NaCl-type strontium telluride / r2SCAN+rVV10 / modulus of elasticity in shear (isotropic): 23.3 GPa / effective isotropic Young modulus Y: 57.8 GPa / orientation-averaged Poisson's ratio: 0.238 / elastic tensor component C11: 89.0 GPa / elastic tensor component C12: 10.6 GPa / elastic tensor component C13: 10.6 GPa
rock-salt EuTe (Fm-3m) / rev-vdW-DF2 / modulus of elasticity in shear (isotropic): 25.5 GPa / effective isotropic Young modulus Y: 62.2 GPa / orientation-averaged Poisson's ratio: 0.221 / elastic tensor component C11: 104 GPa / elastic tensor component C12: 3.7 GPa / elastic tensor component C13: 3.7 GPa [observed: C11 = 93.6 GPa (77.6 K), C12 = 6.7 GPa (77.6 K)]
Rb2CuCl4 (Cmce) / rVV10 / modulus of elasticity in shear (isotropic): 8.18 GPa / effective isotropic Young modulus Y: 21.7 GPa / orientation-averaged Poisson's ratio: 0.328 / elastic tensor component C11: 49.0 GPa / elastic tensor component C12: 14.9 GPa / elastic tensor component C13: 14.8 GPa
wolframite-type indium tantalate / MS2 / modulus of elasticity in shear (isotropic): 72.6 GPa / effective isotropic Young modulus Y: 192 GPa / orientation-averaged Poisson's ratio: 0.326 / elastic tensor component C11: 264 GPa / elastic tensor component C12: 154 GPa / elastic tensor component C13: 152 GPa
indium phosphide / rVV10 / modulus of elasticity in shear (isotropic): 29.5 GPa / effective isotropic Young modulus Y: 75.9 GPa / orientation-averaged Poisson's ratio: 0.285 / elastic tensor component C11: 84.4 GPa / elastic tensor component C12: 46.0 GPa / elastic tensor component C13: 46.0 GPa [observed: shear modulus = 34 GPa, Young's modulus = 89 GPa, Poisson's ratio = 0.36, C11 = 102.2 GPa (single crystal, 298 K), C12 = 58 GPa (zincblende)]
LiIn (Fd-3m) / optB88-vdW / modulus of elasticity in shear (isotropic): 8.01 GPa / effective isotropic Young modulus Y: 22.3 GPa / orientation-averaged Poisson's ratio: 0.389 / elastic tensor component C11: 34.1 GPa / elastic tensor component C12: 33.1 GPa / elastic tensor component C13: 33.1 GPa [observed: C11 = 55.89 GPa (single crystal, 293 K, ultrasonic), C12 = 41.69 GPa (single crystal, 293 K, ultrasonic)]
iron aluminate spinel / PBE+U / modulus of elasticity in shear (isotropic): 80.9 GPa / effective isotropic Young modulus Y: 212 GPa / orientation-averaged Poisson's ratio: 0.308 [observed: shear modulus = 83.95 GPa (spinel, 298 K, Hill average from single-crystal constants, ultrasonic pulse), Poisson's ratio = 0.324 (spinel, 298 K, Hill average from single-crystal constants, ultrasonic pulse)]
cubic barium fluoride (Fm-3m) / MS2 / modulus of elasticity in shear (isotropic): 25.3 GPa / effective isotropic Young modulus Y: 66.6 GPa / orientation-averaged Poisson's ratio: 0.313 / elastic tensor component C11: 92.5 GPa / elastic tensor component C12: 42.7 GPa / elastic tensor component C13: 42.7 GPa [observed: shear modulus = 25.5 GPa, Young's modulus = 65 GPa (cubic, polycrystal, 293 K), Poisson's ratio = 0.309 (fluorite, 298 K, Hill average, pulse superposition), C11 = 91.99 GPa (single crystal, 298 K), C12 = 41.6 GPa (C1, single crystal, 300 K)]